Computed values

According to RPBE, solute Mo at the coherent Ir(111)/Ru(0001) heterointerface (one solute atom per 0.77 nm², matched at 1:1 surface cells, rotated by 0°, Ru strained by 0.5% and 0.5%) (remark: the same calculation in r2SCAN missed its lab check; an idealized interface, with no sites tried inside the Ru; the conductor would break within itself first) has a Rice-Wang change in the work of separation per solute atom (negative if embrittling) (solute on the Ru fracture surface) of 2.05 eV.

According to r²SCAN+rVV10//rev-vdW-DF2, Ru(MeCp)2 adsorbed on Ru(0001) precovered with 7.5 O per nm² (1.59 nm² cell) (remark: the same calculation in rev-vdW-DF2 missed its lab check on clean surfaces) has an adsorption energy (negative if bound) of -1.66 eV and a change in adsorption energy from the clean surface (positive if weaker) of -0.02 eV.

At the r²SCAN+rVV10 level, a surface O atom (bonded to 3 Al, and to Ti of the adsorbate; 0.1 Å below the adsorbate-free surface's top heavy atom; one of 3 alike) beside intact adsorbed Ti(OMe)4 on bare α-Al2O3(0001) (coverage 0.73 per nm²) shows a shortest bond length O-Al of 1.78 Å, a longest bond length O-Al of 1.97 Å and a bond length O-Ti (to the adsorbate) of 2.21 Å.

At the r²SCAN level, an H atom (neighbours Ga at 1.69 Å (which has 3 O), Zn at 1.85 Å (3 O), Zn at 1.92 Å (3 O); nearest O at 2.55 and 2.73 Å) at an O vacancy with one H 3.4 Å away (charge 0; as H on metal; the missing O was bonded to 1 Ga and 3 Zn; the metals nearest to the vacant site are Zn at 1.8 Å, Ga at 1.8 Å, Zn at 2.9 Å, Zn at 3.4 Å and Zn at 3.4 Å) in amorphous In-Ga-Zn oxide (In:Ga:Zn = 1:1:2) (remark: not checked against measurements; a learned potential made the glass; this form is never the stable one in HSE06) shows an isotropic ¹H hyperfine coupling of 3.8 MHz, a principal ¹H hyperfine value (smallest in size) of 2.5 MHz, a principal ¹H hyperfine value (middle in size) of 2.9 MHz and a principal ¹H hyperfine value (largest in size) of 6.0 MHz.